Calculated properties

| Compound | Space group | Functional | Magnetic moment per atom [μB/atom] |
|---|---|---|---|
| F3SnTl | Pc, #7 | r2SCAN+rVV10 | 0.00 |
| MnOSiU | P4/nmm, #129 | r2SCAN+rVV10 | 0.00 |
| Rb2Te (dirubidium telluride) | P-1, #2 | r2SCAN+rVV10 | 0.00 |
| NNaSr | C2/m, #12 | r2SCAN+rVV10 | 0.00 |
| Ir2MgRh | Imm2, #44 | r²SCAN | 0.00 |
| Na2MnSiO4 | Pc | PBE | 0.00 |
| AsKMo2Te | P-6m2, #187 | r2SCAN+rVV10 | 0.00 |
| TaBe2 | P63/mmc | r²SCAN | 0.04 |
| FeCo4Ge3 | Im-3m | r²SCAN | 1.00 |
| Al2C3U4 | P4/mmm, #123 | PBE | 0.00 |
| K2S2O7 (potassium pyrosulphate) | P1, #1 | PBEsol | 0.00 |
| NbNCl | P21/m | r2SCAN+rVV10 | 0.00 |